First-principles data

1. Si vacancy with added 2 H near the interface of SiO2 on the polar faces of 4H-SiC, at a depth of 0.7 Å in 4H-SiC, measured from interface 1 between its Si face (0001) and SiO2: DFT-r2SCAN (remark: one site in one model; not checked against measurements) energy released on binding 2 free H atoms at constant charge -2 8.42 eV, binding energy (positive if bound) relative to 2 free H atoms (Fermi level at the CBM of 4H-SiC) 8.28 eV
2. O vacancy with added 2 H near the interface of amorphous Al2O3 on ZnO(11-20), 0.5 Å into the a-Al2O3 from interface 1: HISS (remark: one site in one model; a lower structure may be missing; the passivant doesn't stay bonded at the defect; not checked against measurements) energy to remove 2 H atoms to the free-atom limit, Fermi level at the top of the ZnO valence band 8.44 eV